DFT results

r2SCAN gives a free-standing (110) nanofilm (thickness 3.04 nm) of tantalum (Im-3m) (13 monolayers) a relaxed d_1,2 (top layer = 1) of 2.231 Å, a relaxed d_2,3 (top layer = 1) of 2.340 Å and a relaxed d_3,4 (top layer = 1) of 2.335 Å. HSE06 ΔSCF on r2SCAN+rVV10 geometries predicts that a Si atom (bonded to 3 Cl and Si) of intact adsorbed Si2Cl6 on clean MgO(100) slab (coverage = 0.71/nm2) (remark: not checked against measurements; a bond of the surface opens) has a Si 2p3/2 binding energy shift relative to Si bonded to 3 Cl and Si in gas-phase Si2Cl6 of -2.06 eV. LAK + a wind-force scattering model gives a single Ti self-diffusion hop by the vacancy mechanism in Al2Ti intermetallic (Cmmm) (3.78 Å hop, jump vector (0, -0.31, 0) in fractional coordinates, a < b) (remark: the same calculation in r2SCAN missed its lab check; may depend on the cell's size; another atom leaves its site on the way; the calculated sign isn't robust; its sign is often wrong in transition metals) an electron-wind coefficient K = Z*_wind ρ for current along the jump (negative for a push along the electron flow) of 22 uOhm cm. transition-state theory on r2SCAN+rVV10 with PBEsol's prefactor predicts that a single Ru adatom on two layers of pseudomorphic Ni on Cu(100) (remark: not checked against measurements; the added element's arrangement is assumed) has a hopping rate per path in the easiest direction at 25 °C of 0.032 s⁻¹, a hopping rate per path in the easiest direction at 100 °C of 21 s⁻¹, a hopping rate per path in the easiest direction at 250 °C of 33000 s⁻¹ and a hopping rate per path in the easiest direction at 400 °C of 1.9e+06 s⁻¹. rev-vdW-DF2//r2SCAN+rVV10 gives the reaction RuCpEt(CO)2 → C9H9O2Ru* + H* (by C-H scission; RuCpEt(CO)2 = dicarbonyl(cyclopentadienyl)(ethyl)ruthenium) on bare Ru(0001) surface (1.01 nm² supercell) (remark: not checked against measurements) an energy change of reaction from isolated reactants to adsorbed products of -3.07 eV. ωB97M-V//ωB97X-D3(BJ) predicts that gaseous TiFCl2 (name: dichlorofluorotitanium) has a Ti 3d character of the orbital vacated on vertical ionization of 77 %, a Ti 4s character of the orbital vacated on vertical ionization of 12 %, a Cl 3p character of the orbital vacated on vertical ionization of 4 %, an ionized-orbital character not attributable to occupied free-atom shells (vertical ionization) of 6 % and an RMS radius of the orbital vacated by vertical ionization of 1.1 Å. LAK with a full core hole on r2SCAN geometries gives an O atom (of a hydroxyl; neighbours Zn at 1.92 Å (which has 4 O), Zn at 1.99 Å (5 O); H at 0.964 Å; 0.96 Å from the defect) at interstitial H (charge +1; as a hydroxyl; nearest metals Zn at 2.4 Å, Zn at 2.5 Å, Zn at 2.7 Å, Ga at 3.1 Å and Ga at 3.1 Å) in amorphous phase of In-Ga-Zn-O with 1:2:1 cation stoichiometry (remark: such values missed their lab check; a learned potential made the glass) an O K-edge absorption onset shift relative to the same atom without the defect of 0.89 eV and a centre-of-gravity shift of the O K-edge absorption spectrum with respect to the same atom in the defect-free cell of 0.59 eV. r2SCAN gives the Σ13 (510)[001] symmetric tilt grain boundary in diamond-cubic C (remark: a lower structure may exist) a largest interstitial site radius, taken to the nearest atomic centre rather than the atom's surface of 1.77 Å. LAK on r2SCAN geometries predicts that a Zn atom (bonded to 4 O and 1 H; to 4 O without the defect; 1.85 Å from the defect) at an O vacancy holding two H (charge 0; as two H on metals; the missing O was bonded to 3 Ga; nearest metals Ga at 1.6 Å, Ga at 2.1 Å, Ga at 2.8 Å, Ga at 2.9 Å and Zn at 3.3 Å) in amorphous InGaZnO4 (cooled at 3 K/ps) (remark: such values missed their lab check; a learned potential made the glass; includes a lasting rearrangement of the glass; the sign means little, as η is near 1) has a ⁶⁷Zn quadrupole coupling C_Q (eQV_zz/h) of -14.4 MHz. PBEsol+SOC + Landauer transport predicts that the bcc W(110) / C11b WSi2(110) junction (listed from the bottom up, matched at 10:4 surface cells, strained by up to 0.5%, each crystal's close-packed rows turned from the last one's by 5°) (remark: the same calculation in r2SCAN missed its lab check on sharp joins of pure metals; an idealized interface; sensitive to the cell, as the crystal has few channels) has a resistance-area product of 11.1 fΩ m², a 1 − T̄ for electrons incident from the lower W (T̄ = mean transmission probability) of 91.4 %, a mean interface reflection probability for electrons from the upper WSi2 of 51.5 % and a Landauer conductance divided by cross-sectional area of 0.06464 ×10¹⁵ S/m². rev-vdW-DF2 predicts that SiClF3 adsorbed on Si-terminated Mo5Si3(110) has an adsorption zero-point energy difference, adsorbed minus free state of 0.02 eV, a net adsorbate charge (Bader partitioning of the electron density) of -0.06 e, a ΔΦ_ads at an area of 1.01 nm² per adsorbate of 0.03 eV and a highest harmonic vibrational frequency of the adsorbate of 962 cm-1. HSE06 + Boltzmann transport with a constant relaxation time predicts that KNi2In9 (P6/mmm) (r2SCAN structure) (remark: the same calculation in r2SCAN missed its lab check on Hall coefficients for a constant mean free path; a component's sign depends on the scattering that is assumed) has a normal Hall coefficient at 295 K (low field along a, negative for n-type conduction) of 4.13 ×10⁻¹⁰ m³/C, a low-field ordinary Hall coefficient R_H at 295 K for B ∥ c of 5.27 ×10⁻¹⁰ m³/C and an ordinary Hall coefficient R_0 in the weak-field limit at 295 K, averaged over directions (negative for electron-like carriers) of 4.51 ×10⁻¹⁰ m³/C. ωB97M-V//ωB97X-D3(BJ) predicts that the gas-phase dissociative electron attachment e⁻ + ZnH(NHtBu) → Zn(NHtBu)⁻ + H (remark: not checked against measurements) has a thermochemical threshold at 0 K of 2.23 eV. ωB97M-V//ωB97X-D3(BJ) predicts that the gas-phase dissociation nacnac⁺ (rearranged) → CH3NC(CH3)CHC(CH3)NCH2 + H⁺ (parent molecule: the neutral radical of the N,N'-dimethyl-2,4-pentanediiminato ligand) (remark: not checked against measurements) has a dissociation energy D_0 of 11.12 eV. ωB97M-V//ωB97X-D3(BJ) gives the gas-phase dissociation C2HF5⁻ (much stretched) → CF3CHF + F⁻ (parent molecule: pentafluoroethane) (remark: not checked against measurements; the ion is at best metastable) a dissociation energy D_0 of 0.88 eV. r2SCAN predicts that diffusion of V_Ir along the Σ3 (112) symmetric tilt grain boundary with a [1-10] tilt axis in CsCl-type IrAl (remark: not checked against measurements) has a [1-10] migration barrier of 3.88 eV, a [11-1] migration barrier of 4.09 eV, a lowest-direction migration energy relative to bulk of -0.90 eV and a migration barrier in the easiest direction minus the bulk's, plus the segregation energy of -0.73 eV. scalar-relativistic r2SCAN gives the S–Os pair (neutral atoms, isolated) (lowest-energy state found, separate α and β spatial orbitals) a spin-squared expectation value ⟨S²⟩ at 0.3 Å of 2.01, a spin-squared expectation value ⟨S²⟩ at 0.35 Å of 2.01, a spin-squared expectation value ⟨S²⟩ at 0.4 Å of 2.01, a spin-squared expectation value ⟨S²⟩ at 0.45 Å of 2.01, a spin-squared expectation value ⟨S²⟩ at 0.5 Å of 2.01 and a spin-squared expectation value ⟨S²⟩ at 0.6 Å of 2.01. transition-state theory with Eckart tunneling on r2SCAN-D4//ωB97X-D3(BJ) gives the silylation channel of the gas-phase TiBr4 + Si2H6 reaction leading to Ti(SiH3)Br3 + SiH3Br (remark: not checked against measurements) a base-10 logarithm of the limiting high-pressure rate constant k_∞ in cm³ molecule⁻¹ s⁻¹ at 100 °C of -38.3, a base-10 logarithm of the limiting high-pressure rate constant k_∞ in cm³ molecule⁻¹ s⁻¹ at 200 °C of -33.2, a base-10 logarithm of the limiting high-pressure rate constant k_∞ in cm³ molecule⁻¹ s⁻¹ at 300 °C of -29.9 and a base-10 logarithm of the limiting high-pressure rate constant k_∞ in cm³ molecule⁻¹ s⁻¹ at 400 °C of -27.5. ωB97M-V//ωB97X-D3(BJ) predicts that the gas-phase DEA reaction GaFCl + e⁻ → GaCl⁻ + F (remark: not checked against measurements) has a thermochemical threshold at 0 K of 2.85 eV. r2SCAN+rVV10 predicts that an N atom (bonded to H and 2 C, and to Ti of the surface) of intact adsorbed HNMe2 on clean TiN(100) slab (coverage = 0.86/nm2) has a bond length d(N-H) of 1.02 Å, a bond length d(N-C) of 1.47 Å, a N–Ti bond length to the surface of 2.34 Å and a z coordinate relative to the highest non-hydrogen atom of the slab without adsorbate of 2.3 Å. ωB97M-V//ωB97X-D3(BJ) predicts that gaseous NbMe4 (name: tetramethylniobium) has a Nb 4d character of the orbital vacated on vertical ionization of 87 %, a H 1s character of the orbital vacated on vertical ionization of 10 % and an RMS radius of the orbital vacated by vertical ionization of 1.4 Å. r2SCAN+SOC predicts that SrPtSb (P-6m2) (r2SCAN structure) (remark: without dispersion, so weakly bound layers or chains may lie too far apart) has an average Fermi velocity of 7.53 ×10⁵ m/s. r2SCAN predicts that ruthenium monosilicide (Pm-3m) (under uniaxial tension along [110], all other stress components relaxed) (remark: past the first instability in r2SCAN) has a shortest interatomic distance d(Ru–Si) at the highest stress for pairs that were neighbours before straining of 2.41 Å, a d_max(Ru–Si) at peak stress over pairs that are neighbors at zero strain of 2.91 Å, a shortest interatomic distance d(Ru–Ru) at the highest stress for pairs that were neighbours before straining of 2.88 Å, a d_max(Ru–Ru) at peak stress over the neighbour pairs of the undeformed lattice of 3.17 Å, a shortest interatomic distance d(Si–Si) at the highest stress for pairs that were neighbours before straining of 2.88 Å and a d_max(Si–Si) at peak stress over the neighbour pairs of the undeformed lattice of 3.17 Å. r2SCAN ΔSCF on HSE06 geometries predicts that an O atom (bonded to 1 Si at 1.61 Å and 1 Hf at 2.01 Å with an angle of 141°; 0.1 Å into the amorphous SiO2 from the SiO2/HfO2 interface nearest the channel's lower face) in a stack of HfO2/SiO2 dielectric stack on the (001) surface of Si0.75Ge0.25 constrained in plane to the Si lattice constant (remark: atoms' shifts narrowly missed their lab check; one small model of the interface; the alloy is an ordered stand-in) has an O 1s core-level shift (CLS) from the average BE inside the amorphous SiO2 covering the channel's upper face of -1.34 eV.